First-principles data

| Formula | Space group | Theory | Remark | Seebeck coefficient S (undoped, DOS scattering, 600 K) [uV/K] | Seebeck coefficient S (undoped, DOS scattering, 900 K) [uV/K] |
|---|---|---|---|---|---|
| hexagonal WSe2 | #186 | r²SCAN + SOC | The undoped crystal's own electrons and holes change the coefficient by 10 μV/K or more up to 10¹⁸ per cm³ at 900 K, and the second set's often at heavier doping and lower temperature too. Those values hang on the gap, and on giving electrons and holes the same relaxation time. r2SCAN usually makes a gap too narrow. HSE06 gives these bands a gap of 1.46 eV | 471 | 321 |
| monoclinic CsAu(NH3) | #15 | r²SCAN + SOC | The undoped crystal's own electrons and holes change the coefficient by 10 μV/K or more up to 10¹⁸ per cm³ at 900 K, and the second set's often at heavier doping and lower temperature too. Those values hang on the gap, and on giving electrons and holes the same relaxation time. r2SCAN usually makes a gap too narrow. HSE06 gives these bands a gap of 1.08 eV | 63 | 41 |